Computed values

- Ba4Mn2O7 in Cmce: r2SCAN+U incompressibility 95 GPa
- La<sub>4</sub>RhTe<sub>2</sub>Se in P2/m, no. 10: r2SCAN+rVV10 incompressibility 61 GPa
- calcium bismuth chromium oxide (CaBiCr<sub>2</sub>O<sub>8</sub>) in F222, no. 22: r2SCAN+U incompressibility 99 GPa
- RbSbB2O6 in Cc: DFT (r2SCAN) incompressibility 68 GPa
- VSbTe4 in C2/m: r2SCAN+rVV10 incompressibility 31 GPa
- strontium silver manganese sulfide (SrAg<sub>2</sub>MnS<sub>4</sub>) in I-42m, no. 121: DFT (r2SCAN) incompressibility 49 GPa
- EuRu2Si2 in I4/mmm: DFT (r2SCAN) incompressibility 113 GPa
- Sc5PdZn4 in P4/mmm: DFT (r2SCAN) incompressibility 88 GPa
- scandium hafnium gallium germanide (ScHfGaGe<sub>3</sub>) in Amm2, no. 38: DFT (r2SCAN) incompressibility 101 GPa
- barium zirconium tin oxide (Ba<sub>2</sub>ZrSnO<sub>6</sub>) in Fm-3m, no. 225: DFT (r2SCAN) incompressibility 162 GPa
- GaMoO4 in I41md: r2SCAN+U incompressibility 221 GPa
- D023 MnPd<sub>3</sub> in I4/mmm, no. 139: DFT (r2SCAN) incompressibility 162 GPa